Computed values

We ran r2SCAN on polar orthorhombic (Pca21) Hf0.5Zr0.5O2 with Nb on 12.5% of the cation sites and compensating vacancies on 3.12% of the cation sites (stress-free, one quasi-random Zr14Hf13Nb4O64 cell) and found that its mean static permittivity (at fixed strain) is 26.3, its static permittivity along the long axis a (at fixed strain) is 22.6, its static permittivity along b (at fixed strain) is 26.9 and its static permittivity along the polar axis c (at fixed strain) is 29.4.
When the gas-phase dissociation iPrOH⁺ → (CH3)2COH⁺ + H (parent molecule: isopropanol) is calculated with ωB97M-V//ωB97X-D3(BJ) (remark: not checked against measurements), the dissociation energy at 0 K is 0.15 eV.
When the reaction AlH2(EtCp)* → AlH(EtCp)* + H* on Al/Co-terminated CoAl(110) is calculated with harmonic transition-state theory on optB88-vdW//rev-vdW-DF2 (remark: the same calculation in rev-vdW-DF2 missed its lab check on barriers), the log10 of the forward rate constant in s⁻¹ (200 °C) is 12.7, the log10 of the forward rate constant in s⁻¹ (300 °C) is 12.8, the log10 of the forward rate constant in s⁻¹ (400 °C) is 12.8, the log10 of the backward rate constant in s⁻¹ (300 °C, per site at unit coverages) is 13.0 and the log10 of the reaction probability per collision from the gas (300 °C) is 0.0.
We ran HSE06 on the Ga$_\text{Si}$–Fe$_\text{i}$ complex in Si (elemental silicon) (charge 0, spin 3/2, about C3v symmetry, nucleus: Si with 4 Si at 2.34 to 2.39 Å and 1 Fe at 2.45 Å, 2.45 Å from the atom with the most spin, mean of 3 alike) (remark: the isotropic part lacks core polarization) and found that its isotropic ²⁹Si hyperfine coupling a is -2.19 MHz and its axial ²⁹Si hyperfine coupling b (A∥ = a + 2b) is 0.99 MHz.
We ran HSE06-D3(BJ)//r2SCAN+rVV10 on benzotriazole adsorbed on a-Si$_{3}$N$_{4}$ slab terminated by NH$_{2}$ (4.3 nm⁻²) and NH (4.3 nm⁻²) (surface cell area 1.16 nm²) (remark: not checked against measurements; one patch of a glass that a learned potential made; the slab has a lower form) and found that its molecular adsorption energy (negative if bound) is -1.16 eV.
We ran ωB97M-V/SMD//B3LYP-D4 on the wet-etch reaction in which H$_{3}$PO$_{4}$ in water breaks the Si-Si bond of silicon modeled as a Si(SiH$_{3}$)F$_{2}$-SiH$_{3}$ cluster (explicit solvation by 3 further H2O, 1 mol dm⁻³ etchant, by an associative mechanism) (remark: this method missed its lab check; the change with temperature is unreliable) and found that its Gibbs energy barrier at 80 °C (largest rise from the reactants or any minimum reached first) is 108.2 kJ/mol, its log10 of the Eyring rate per bond in s⁻¹ (80 °C, 1 mol/L of etchant) is -3.1, its Gibbs energy barrier at 160 °C (largest rise from the reactants or any minimum reached first) is 124.8 kJ/mol and its log10 of the Eyring rate per bond in s⁻¹ (160 °C, 1 mol/L of etchant) is -2.1.
When an In atom (bonded to 5 O; 2.12 Å from the defect) at an O vacancy holding one H (charge +1; as H on metal; the missing O was bonded to 3 In and 1 Ga; nearest metals In at 1.9 Å, In at 2.1 Å, Ga at 2.4 Å, In at 2.4 Å and Ga at 3.3 Å) in amorphous InGaZnO$_{4}$ (a-InGaZnO$_{4}$) is calculated with r2SCAN (remark: such values missed their lab check, which had only other elements; a learned potential made the glass; includes a lasting rearrangement of the glass; the sign means little, as η is near 1), the quadrupole coupling C_Q of ¹¹⁵In is 174 MHz and the field-gradient asymmetry η is 0.96.
We ran r2SCAN on an O atom (bonded to 3 In and 1 Zn; 2.68 Å from the defect) at an O vacancy holding one H (charge -1; as H on metal; the missing O was bonded to 2 In and 1 Zn; nearest metals Zn at 1.8 Å, In at 2.1 Å, In at 2.3 Å, In at 3.3 Å and In at 3.4 Å) in amorphous oxide with a metal composition of In:Ga:Zn = 2:1:3 (remark: not checked against measurements; a learned potential made the glass; metals trap two of the electrons, and in HSE06 such forms are almost never as stable as charge +1; includes a lasting rearrangement of the glass; without the cell's charged background, about 0.2 eV higher per unit of positive charge; with the core hole its sign may differ) and found that its initial-state O 1s binding-energy shift (relative to its element's mean in the defect-free film) is 0.23 eV and its initial-state O 1s binding-energy shift (relative to the same atom without the defect) is 0.22 eV.
We ran r2SCAN with HSE06 band edges on Ru$_\text{B}$ in c-boron nitride (remark: a charge may not be stable) and found that its highest stable charge is 2 e and its lowest stable charge is -2 e.
We ran HSE06 (relaxed in HSE06) on oxygen vacancy in amorphous In–Ga–O (In:Ga = 1:5) (180-atom cell, configuration 6, Fermi energy at the conduction band edge, ½O$_{2}$ reference) (remark: a learned potential made the glass; not checked against measurements; corrected for the glass's own relaxation) and found that its lowest formation energy plus long-range migration barrier (charge +2) is 4.74 eV.
We ran ωB97M-V//r2SCAN+rVV10 on AlEt3 adsorbed on bare Si0.5Ge0.5(100), with buckled dimers (p(2×2)) (coverage 0.82 per nm², intact) (remark: the same calculation in r2SCAN+rVV10 missed its lab check; one random arrangement of the alloy; counts from the monomer, though the vapour can be largely dimers; at best metastable, as a reacted form is lower in r2SCAN+rVV10) and found that its adsorption energy (negative if bound) is -1.36 eV.
When Au on N's site in TiAlN2 (I41/amd) (an ordered alloy) is calculated with r2SCAN (remark: not checked against measurements), the solution energy (against bulk Au and N2) is 10.27 eV.
We ran ωB97M-V//ωB97X-D3(BJ) on the gas-phase dissociative ionization e⁻ + W(CO)4(SMe2) → W(CO)3(SMe2) + CO⁺ + 2 e⁻ (remark: not checked against measurements) and found that its thermochemical threshold energy at 0 K is 16.10 eV.
We ran PBE0-D3(BJ)//ωB97X-D3(BJ) on gaseous Ir(allyl)(CO)3 (name: (allyl)tricarbonyliridium) (remark: not checked against measurements) and found that its vertical ionization energy is 8.20 eV, its adiabatic ionization energy is 7.61 eV, its adiabatic electron affinity (the anion is rearranged) is 0.81 eV and its anion vertical detachment energy (the anion is rearranged) is 1.62 eV.
When an O atom (bonded to 2 In and 1 Ga; 3.38 Å from the defect) at interstitial H (charge -1; as H on metal; nearest metals In at 1.8 Å, Ga at 2.7 Å, In at 2.9 Å, Ga at 3.3 Å and Ga at 3.7 Å) in amorphous oxide with a metal composition of In:Ga:Zn = 2:2:1 is calculated with r2SCAN (remark: such values missed their lab check; a learned potential made the glass; usually not the lowest form at this charge; includes a lasting rearrangement of the glass), the quadrupole coupling C_Q of ¹⁷O is 6.34 MHz and the field-gradient asymmetry η is 0.59.
When the gas-phase ion-pair formation e⁻ + MoCl2Br3 → MoClBr3⁺ + Cl⁻ + e⁻ is calculated with PBE0-D3(BJ)//ωB97X-D3(BJ) (remark: not checked against measurements), the thermochemical threshold energy at 0 K is 6.81 eV.